compound	space group	case	theory	remark	result
nickel chromate	Cmcm	(110) surface, terminated by O over Cr and 2 O, from the bulk band edges	r2SCAN+U	-	CBM depth below vacuum 7.2 eV
αII-vanadyl phosphate	-	Cl-for-O substitution ($\mathrm{Cl_{O}}$), direct coordinates 0.25 0.25 0.75, Wyckoff symbol 2c	r2SCAN+rVV10 with HSE06 band edges	further charges may be stable	zero-phonon line (ZPL) for hole capture at q = 0 1.56 eV; Franck–Condon shift for hole capture at charge 0 0.50 eV; mean energy of the phonons coupled to hole capture by a centre of charge 0 96 meV; lower bound on the HR factor for hole capture at charge 0 5.2; classical nonradiative hole-trapping barrier (defect charge 0 before capture) 0.56 eV; photoluminescence peak energy for radiative recombination of a valence-band hole with the defect in charge state 0 1.06 eV